compound; symmetry; functional; result
orthorhombic Sc2Mn3Fe; Cmcm; r2SCAN; "ρ × λ (worst axis) 42.9 ×10⁻¹⁶ Ω m²; degree of transport spin polarisation 38 %"
monoclinic YCuGe2; P21/m; r2SCAN; ρ × λ (worst axis) 73.6 ×10⁻¹⁶ Ω m²
trigonal Ti3Co2Ni; P-3m1; r2SCAN; "ρ × λ (worst axis) 14.5 ×10⁻¹⁶ Ω m²; degree of transport spin polarisation 43 %"
monoclinic Ca6AuN; C2/m; r2SCAN+rVV10; "ρ × λ (worst axis) 34.3 ×10⁻¹⁶ Ω m²; degree of transport spin polarisation 2 %"
monoclinic V2W2Al; C2/m; r2SCAN; ρ × λ (worst axis) 23.1 ×10⁻¹⁶ Ω m²
Nb14WMo; Cmmm; r2SCAN; ρ × λ (worst axis) 8.08 ×10⁻¹⁶ Ω m²
Ag4Au4Al; I4/mmm; r2SCAN; ρ × λ (worst axis) 12.2 ×10⁻¹⁶ Ω m²
hexagonal TbGa2; P6/mmm; r2SCAN; ρ × λ (worst axis) 18.2 ×10⁻¹⁶ Ω m²
Y4W2Zn3C3; C2/c; r2SCAN; ρ × λ (worst axis) 53.1 ×10⁻¹⁶ Ω m²
tetragonal Fe8Sn; I4/mmm; r2SCAN; "ρ × λ (worst axis) 11.7 ×10⁻¹⁶ Ω m²; degree of transport spin polarisation 70 %"
Sr3Ag2Ga9; Immm; r2SCAN; ρ × λ (worst axis) 43.5 ×10⁻¹⁶ Ω m²
rhombohedral TlVF2; R-3m; r2SCAN+U+rVV10; ρ × λ (worst axis) 728 ×10⁻¹⁶ Ω m²
tetragonal Ru2CrGa; P4/mmm; r2SCAN; ρ × λ (worst axis) 166 ×10⁻¹⁶ Ω m²
orthorhombic Ce2CmN3; Immm; r2SCAN; ρ × λ (worst axis) 72.8 ×10⁻¹⁶ Ω m²
monoclinic TaMo; P21/m; r2SCAN; ρ × λ (worst axis) 12.3 ×10⁻¹⁶ Ω m²
ZrV2Ga4; I4/mmm; r2SCAN; ρ × λ (worst axis) 117 ×10⁻¹⁶ Ω m²
orthorhombic Ba2PtGe; Amm2; r2SCAN; ρ × λ (worst axis) 136 ×10⁻¹⁶ Ω m²
rhombohedral CrTi3Se6; R-3; r2SCAN; ρ × λ (worst axis) 135 ×10⁻¹⁶ Ω m²
orthorhombic LaMn2C2; Fddd; r2SCAN; ρ × λ (worst axis) 31.0 ×10⁻¹⁶ Ω m²
CaPt2Al4; Pnma; r2SCAN; ρ × λ (worst axis) 53.5 ×10⁻¹⁶ Ω m²
tetragonal Ti4PdSi; P4/mcc; r2SCAN; ρ × λ (worst axis) 32.6 ×10⁻¹⁶ Ω m²
tetragonal Fe3Ni; P4/mmm; r2SCAN; "ρ × λ (worst axis) 10.8 ×10⁻¹⁶ Ω m²; degree of transport spin polarisation 82 %"
Sc2Ni3In5; Cmc21; r2SCAN; ρ × λ (worst axis) 49.3 ×10⁻¹⁶ Ω m²
monoclinic Hf2ZrNi4As4; Pm; r2SCAN; ρ × λ (worst axis) 188 ×10⁻¹⁶ Ω m²
tetragonal SrLa2Zn3; P4/mmm; r2SCAN; ρ × λ (worst axis) 27.4 ×10⁻¹⁶ Ω m²
Sc6Cu2Zn; Immm; r2SCAN; ρ × λ (worst axis) 46.4 ×10⁻¹⁶ Ω m²
orthorhombic La2AgIn; Pmm2; r2SCAN; ρ × λ (worst axis) 30.9 ×10⁻¹⁶ Ω m²
rhombohedral YRh4Ga3; R-3m; r2SCAN; ρ × λ (worst axis) 44.8 ×10⁻¹⁶ Ω m²
orthorhombic Hf5Sn2; Cmcm; r2SCAN; ρ × λ (worst axis) 83.5 ×10⁻¹⁶ Ω m²
rhombohedral Zr3ON; R-3; r2SCAN; ρ × λ (worst axis) 23.7 ×10⁻¹⁶ Ω m²
VMo3Ga2C2; P3m1; r2SCAN; "ρ × λ (worst axis) 39.1 ×10⁻¹⁶ Ω m²; degree of transport spin polarisation 6 %"
Ti4MoPd; P4/mmm; r2SCAN; ρ × λ (worst axis) 19.8 ×10⁻¹⁶ Ω m²